First-principles data

LAK on r2SCAN geometries predicts that a Ga atom (bonded to 5 O; 3.76 Å from the defect) at an O vacancy (charge +2; the missing O was bonded to 2 Ga and 1 Zn; nearest metals Ga at 1.6 Å, Ga at 2.4 Å, Zn at 2.8 Å, Ga at 3.4 Å and Ga at 3.6 Å) in amorphous Ga-Zn oxide (Ga:Zn = 5:1) (remark: such values missed their lab check; a learned potential made the glass; the sign means little, as η is near 1) has a ⁷¹Ga quadrupole coupling constant (C_Q) of -13.8 MHz. PW6B95-D3(BJ)//ωB97X-D3(BJ) predicts that the protolytic elimination of CH4 from Sn(CH3O)2(CH3)2 + CH3OH to form Sn(CH3O)3(CH3) in the gas phase (remark: the same calculation in ωB97M-V missed its lab check on activation energies) has an activation enthalpy at 298 K relative to the separated reactants on the singlet surface of 118.1 kJ mol⁻¹. ωB97M-V with measured sublimation enthalpies gives the W(CH3)6/CH3CH(CH3)OH process for W, W(CH3)6(g) + 3 CH3CH(CH3)OH(g) → W(s) + 3 CH3C(CH3)O(g) + 6 CH4(g) (remark: this method missed its lab check) a ΔrH(298 K) of -5.77 eV. rev-vdW-DF2 gives a single V adatom on monolayer WS2 (remark: the same calculation in r2SCAN+rVV10 missed its lab check on metal adatoms; a closer site of lower spin may have been missed) an Eb of the adatom relative to the free atom (negative = bound) of -2.202 eV. PBEsol gives Pt3 cluster adsorbed on clean RuO2(110) (lowest heaped or upright form) (remark: the slab's magnetism may be an artefact) a closest Pt···Pt contact within the cluster of 2.41 Å, a shortest distance to a surface O atom of 1.97 Å, a Σq_Bader over the cluster atoms of 0.51 e, a μ_spin(cluster), Hirshfeld of 0.0 μ_B and an E_adh, frozen free-cluster reference (positive = bound) of 5.46 eV. RPBE//rev-vdW-DF2 predicts that AlClI* → AlI* + Cl* on the Al-terminated D0₂₃ ZrAl3(110) surface (remark: this method puts whole depositions too far uphill) has a ΔE_rxn (species adsorbed separately) of 0.06 eV. PBEsol on rescaled r2SCAN geometries gives a freestanding [2-1-10]-oriented nanowire, 1.16 nm in diameter, of hexagonal Ti (P63/mmc) (18 atoms per repeat) (remark: partly reconstructed from the ideal cut; a lower magnetic state may have been missed; another spin state competes) a maximum magnetic moment per atomic site of 0.79 μ_B, an algebraically smallest magnetic moment on any atom (largest moment defined as positive) of -0.59 μ_B and a signed sum of atomic magnetic moments in the 18-atom cell of 1.50 μ_B. r2SCAN ΔSCF on HSE06 geometries gives a Hf atom (bonded to 5 O at 1.94 to 2.12 Å; 3.2 Å from the defect's centre; 1.4 Å into the amorphous HfO2 from the interface) at an O vacancy with added 2 H (charge +4; 0.3 Å into the amorphous HfO2 from the interface) in a stack of amorphous HfO2 on amorphous SiO2 (remark: atoms' shifts narrowly missed their lab check; one small model of the interface; includes a wider rearrangement of the stack; an unsure alignment; the passivant doesn't stay bonded at the defect; the frozen core made Hf's shifts 21% too large in test molecules) an EB − ⟨EB⟩ for Hf 4f (average taken inside the amorphous HfO2 without the defect) of 1.21 eV. HSE06 gives the Zn_{Al}–O_{N} complex in 2H-AlN (charge +1, spin 1/2, about Cs symmetry, nucleus: Al with 4 N at 1.87 to 1.91 Å, 1.91 Å from the atom with the most spin) (remark: the isotropic part lacks core polarization) a smallest-magnitude principal component of A(²⁷Al) of -19.2 MHz, an aluminum-27 A-tensor principal value ranked second by magnitude of -23.1 MHz and a principal ²⁷Al hyperfine coupling of largest magnitude of -23.9 MHz. r2SCAN+rVV10 predicts that an antimony adatom on molybdenum (211) (remark: not checked against measurements; the slab's magnetism may be an artefact) has an Eb of the adatom relative to the free atom (negative = bound) of -5.331 eV. r2SCAN-D4/SMD//B3LYP-D4 gives Si-O bond breaking by H2PO4⁻(aq) in SiO2 modeled as a Si(OSiH3)(OH)2-OH cluster (3 further explicit waters, etchant at 1 mol/L, associative path) (remark: this method missed its lab check; the change with temperature is unreliable) a log10 of the per-bond transition state theory rate in s⁻¹ at 80 °C in 1 M etchant of 4.6 and a log10 of the per-bond transition state theory rate in s⁻¹ at 160 °C in 1 M etchant of 4.3. harmonic transition-state theory on r2SCAN+rVV10//rev-vdW-DF2 gives the transfer of one hydrogen atom from CH3CH2OH* to the surface, leaving CH3CH2O*, on Rh(111) initially covered with 1.9 Cp rings/nm² (1.57 nm² cell) (remark: the same calculation in rev-vdW-DF2 missed its lab check on clean surfaces' barriers; the slab's lower magnetic state isn't used) a log10(kf/s⁻¹) at 200 °C of 7.7, a log10(kf/s⁻¹) at 300 °C of 8.5, a log10(kf/s⁻¹) at 400 °C of 9.1 and a log10 of the reverse rate coefficient in s⁻¹ per surface site at 300 °C, for unit coverages of the reacting species of 5.3. BEEF-vdW on rescaled rev-vdW-DF2 geometries gives Al in place of one N atom in the top plane of the TiN(100) surface (Al relaxes off the site) (remark: the same calculation in rev-vdW-DF2 missed its lab check on pure metals; reference state: run without spin, though it may be magnetic) an E_seg (vs. equivalent site 4.3 Å deep, negative when this site is preferred) of -4.98 eV. harmonic transition-state theory on RPBE//rev-vdW-DF2 predicts that the reaction of adsorbed Ir(CH2CHCH2)3 with adsorbed O to give adsorbed Ir(CH2CHCH2)2 and adsorbed CH2CH(CH2)O on Ir(211) pre-covered with 7.7 O atoms per nm² (1.82 nm² cell) (remark: the barrier may be too low, as DFT didn't follow the whole path; DFT didn't follow the whole path; may be too fast, as any rise to the separated fragments isn't counted) has a log10 of the forward rate constant in site⁻¹ s⁻¹ at 200 °C and unit coverages of -32.0, a log10 of the forward rate constant in site⁻¹ s⁻¹ at 300 °C and unit coverages of -24.1 and a log10 of the forward rate constant in site⁻¹ s⁻¹ at 400 °C and unit coverages of -18.5. r2SCAN+rVV10 gives the reaction O-Ta(NtBu)(NMe2)2* + H2O → O-Ta(NtBu)(NMe2)(OH)* + HNMe2 (co-reactant's ligand exchange; following O-H* + Ta(NtBu)(NMe2)3 → O-Ta(NtBu)(NMe2)2* + HNMe2; the grafted Ta is bonded to one O of the surface) on α-cristobalite SiO2(101) surface with 4.9 single silanol groups/nm² (1.63 nm² cell) a length of the newly formed Ta–O bond in the product of 1.95 Å and a length of the newly formed H–O bond in the product of 0.98 Å. PBEsol on rescaled r2SCAN geometries predicts that interstitial Cl in ZrB2 (P6/mmm) (under 1 bar each of HCl and H2, if no compound forms) (remark: not checked against measurements) has a log10 of the chlorine solubility (atoms per host atom) at 100 °C of -163.7, a log10 of the chlorine solubility (atoms per host atom) at 400 °C of -93.2 and a log10 of the chlorine solubility (atoms per host atom) at 800 °C of -60.4. r2SCAN predicts that an O atom (bonded to 1 In and 2 Ga; 3.68 Å from the defect) at an O vacancy (charge +2; the missing O was bonded to 3 Ga; nearest metals Ga at 2.1 Å, Ga at 2.3 Å, Ga at 2.7 Å, Ga at 2.7 Å and Ga at 3.8 Å) in amorphous In-Ga-O with In:Ga = 1:5 (remark: not checked against measurements; a learned potential made the glass; without the cell's charged background, about 0.2 eV higher per unit of positive charge; with the core hole its sign may differ) has an initial-state O 1s core-level binding energy shift relative to the O average in the defect-free film of 0.25 eV and an initial-state ΔBE(O 1s) vs. the same atom without the defect of 0.71 eV. HSE06 on r2SCAN geometries predicts that InAlP2 (P-4m2) with Si on 6.25% of the Al sites (6.8×10²⁰ cm⁻³) (ordered alloy, periodic array of neutral dopants, at the undoped r2SCAN lattice, no spin-orbit coupling) (remark: this method missed its lab check) has a c-axis optical effective mass of the undoped host at the same electron density in the rigid-band approximation of 0.353 m₀ and an optical mass tensor component normal to c for undoped host bands rigidly filled to the same electron density of 0.482 m₀. HSE06 predicts that the S_{Si}–Ga_{Si} complex in c-Si (charge 0, spin 1/2, about C3v symmetry, nucleus: Si with 4 Si at 2.36 Å, 5.88 Å from the atom with the most spin, mean of 3 alike) (remark: probably depends on the cell's size; the isotropic part lacks core polarization) has a ²⁹Si isotropic hyperfine coupling constant of -16.5 MHz and an A_dip(²⁹Si) (A∥ = A_iso + 2A_dip) of -0.27 MHz. RPBE//r2SCAN+rVV10 gives the reaction Zr(SCH3)* + CH3SH(g) → Zr(SCH3)2* + H* (on O) at a top Zr atom (originally bonded to 6 O) on clean (-111) facet of m-ZrO2 (1.33 nm² cell) (remark: not checked against measurements; a state may be metastable) a ΔE_rxn for the ligand-uptake step of -0.15 eV. r2SCAN gives layered hexagonal GaN alloyed with Be and Ge (8.33% and 8.33% of the cation sublattice, respectively), flat layers imposed (stress-free, one quasi-random Ga40Be4Ge4N48 cell) (remark: not checked against measurements) a cell length a of 3.250 Å and a cell length c of 4.795 Å. r2SCAN predicts that vanadium substituting for yttrium in YAG (Y3Al5O12) has a shortest V–O bond length, q = +2 of 1.92 Å, a V off-site displacement, q = +2 of 0.53 Å, a shortest V–O bond length, q = -1 of 2.16 Å and a V off-site displacement, q = -1 of 0.43 Å. r2SCAN gives Si replacing Hf near the interface of (100)-oriented orthorhombic Hf0.5Zr0.5O2 on amorphous SiO2 (4.5 Å into the orthorhombic Hf0.5Zr0.5O2 from interface 1, at a site bonded to 7 O) (remark: one site in one model; the same calculation in HSE06 missed its lab check) an effective correlation energy U_eff at charge state -1 of -0.12 eV. r2SCAN gives an In atom (bonded to 6 O; 2.76 Å from the defect) at interstitial H (charge -1; as a hydroxyl; nearest metals In at 2.4 Å, In at 2.7 Å, In at 2.8 Å, In at 2.8 Å and Zn at 3.2 Å) in amorphous In-Zn-O with In:Zn = 5:1 (remark: not checked against measurements; a learned potential made the glass; it may ionize in a larger cell; metals trap two of the electrons, and in HSE06 such forms are almost never as stable as charge +1; includes a lasting rearrangement of the glass; without the cell's charged background, about 0.2 eV higher per unit of positive charge; with the core hole its sign may differ) an initial-state In 1s core-level binding energy shift relative to the In average in the defect-free film of -0.09 eV and an initial-state ΔBE(In 1s) vs. the same atom without the defect of 0.07 eV. r2SCAN predicts that the v_{N}–C_{B} complex in hexagonal BN (at the measured lattice, charge +1, Cs symmetry, atom: the defect's C, with 2 N as neighbours) has a N–C–N bond angle of 124 deg. B2GP-PLYP-D3(BJ)//ωB97X-D3(BJ) predicts that the GaCl2⁺ + hmds + 2 e⁻ channel of gas-phase electron-impact ionization of GaCl2(hmds) (hmds: bis(trimethylsilyl)amido) (remark: not checked against measurements) has a 0 K thermochemical threshold energy of 12.24 eV. optB86b-vdW on r2SCAN geometries gives palladium diffusing by the vacancy mechanism in hexagonal NbB2 (P6/mmm) (on Nb's site, paired with a vacancy of Nb) (remark: the same calculation in r2SCAN missed its lab check; an upper bound) an Ea for diffusion at constant cv of 4.79 eV. r2SCAN predicts that brittle cleavage along a (10-10) sheet of Mn solutes occupying Ta lattice sites in hexagonal TaN (P-6m2) (WC-type structure, 2.95 Mn per nm² or 1 per 4 primitive cells of the plane, neutral cell, cut between atomic planes 1.70 Å apart, with N outermost on one side and Ta on the other) (remark: r2SCAN probably overstates the clean faces' magnetism) has an unrelaxed separation energy at an opening displacement of 0.25 Å of 0.583 J/m2, an unrelaxed separation energy at an opening displacement of 0.45 Å of 1.505 J/m2, an unrelaxed separation energy at an opening displacement of 0.53 Å of 1.908 J/m2, an unrelaxed separation energy at an opening displacement of 0.65 Å of 2.511 J/m2, an unrelaxed separation energy at an opening displacement of 0.9 Å of 3.647 J/m2 and an unrelaxed separation energy at an opening displacement of 1.4 Å of 4.992 J/m2. PBEsol ΔSCF on r2SCAN+rVV10 geometries predicts that an O atom (in C6H15O3Ti; bonded to C and Ti, and to Hf of the surface) of the adsorbed product of the step O-Ti(OiPr)3* + H2O → O-Ti(OH)(OiPr)2* + iPrOH (earlier: Ti(OiPr)4 binds at O-H and loses OiPr as iPrOH) on hydroxylated monoclinic HfO2(-111) surface (2.3 terminal OH/nm², 2.3 bridging OH/nm²) (coverage 0.76 per nm²) (remark: its lab check passed, but had no case like this; the product may have lower forms) has a binding energy Eb of the oxygen 1s level with respect to the vacuum level of the surface without adsorbates (calibrated to one measured line) of 536.57 eV and an O 1s core-level shift with respect to the substrate line of 1.22 eV. r2SCAN gives interstitial H paired with interstitial N in cubic Nb (Im-3m) (108-site supercell, 2.58 Å apart, sharing 2 host neighbours, H beside 4 Nb, N beside 6 Nb) a change in total relaxation volume on association of the two defects of -0.2 Å3, a max. displacement of a matrix atom of 0.40 Å, a partial charge on hydrogen from Bader analysis of -0.66 e, a shortest hydrogen-niobium distance of 1.91 Å, a partial charge on nitrogen from Bader analysis of -1.70 e and a shortest nitrogen-niobium distance of 2.04 Å. RPBE//rev-vdW-DF2 predicts that splitting of chemisorbed AlH3Cl into adsorbed AlH2Cl and a hydrogen adatom on Al-terminated NiAl(100) (remark: this method puts whole depositions too far uphill) has a ΔE_rxn (species adsorbed separately) of -0.02 eV. ωB97M-V/SMD//B3LYP-D4 with no outer waters predicts that the reaction [Ni(H2O)6]²⁺ + C6H18N4 ⇌ [Ni(C6H18N4)(H2O)2]²⁺ + 4 H2O in aqueous solution (ligand, in any protonation state: triethylenetetramine) (remark: this method missed its lab check; the method's mean absolute error on like measurements is 9.3 log units) has a log stability constant (log₁₀ K) at 25 °C of 27.6 and a standard Gibbs energy of reaction (ΔrG°) at 25 °C of -157.4 kJ mol⁻¹.